Computed values

compound & symmetry & system & functional & remark & result & experimental value \\
\hline
Hg2Th & - & (11-20)-oriented film, ca. 7 Å thick, outermost mercury exchanged for indium & DFT (PBEsol) & - & density of states within about 0.2 eV of the Fermi level 1.058 states/eV per atom & - \\
GaMn & - & (110)-oriented film, approximately 9 Å thick, {100} in cubic notation & revPBE & - & work function 4.3 eV & - \\
SiO2 & Cc & (010) surface, slab thickness = 13.1 Å & HSE06@PBE & - & ionization potential 7.9 eV & SiO2 (amorphous): ionisation energy 9.4 eV \\
AuPt & R-3m & neutral platinum monovacancy, 32-atom supercell & r2SCAN meta-GGA & - & mean outward shift of the defect site's first shell of neighbours -0.036 Å; largest shift of a host atom 0.098 Å & - \\
InI & Cmcm & sheet, 2 layers & r2SCAN meta-GGA & - & ionization potential 4.9 eV & - \\
Ge2Sb2Te5 & P-1 & (110) surface, slab thickness = 10.1 Å & PET-OMat-S (machine-learned potential) & - & surface energy 0.1 J/m² & - \\
ordered Ta0.5Nb0.5N & Imm2 & (100) surface, slab thickness = 8.8 Å & DFT (PBE) & - & density of states within about 0.2 eV of the Fermi level 0.478 states/eV per atom & - \\
CoSO & P3m1 & nanosheet, 2 layers thick & PBE+D3(BJ) & - & net magnetic moment 0.0 μB per atom & - \\
Ga6PAs5 & P3m1 & - & MACE-MPA-0+D3(BJ) (machine-learned potential) & - & elastic constant C44 30.00 GPa; Poisson's ratio (Hill average) 0.300; Vickers hardness (empirical estimate) 5.476 GPa & - \\
B33 NiZr & Cmcm & hafnium substitutional on zirconium, substituted fraction x = 1/12 & DFT (PBE) & - & substitution energy -0.1 eV & - \\
ordered Sn0.5Ge0.5S0.25Se0.75 & Pm & neutral selenium monovacancy (site 3 of 6), 32-atom supercell, elemental reference states & PET-OMAD-S (machine-learned potential) & doubtful: it includes the strain energy of another functional's geometry & formation energy 2.4 eV & - \\
SrTe2O6 & Cmcm & - & r2SCAN meta-GGA & - & density 5.766 g/cm³; mean distance to the nearest neighbour 1.999 Å; lattice constant a 5.542 Å; lattice constant b 12.41 Å; lattice constant c 7.347 Å; mean distance from Sr to its 10 nearest neighbours 2.897 Å & - \\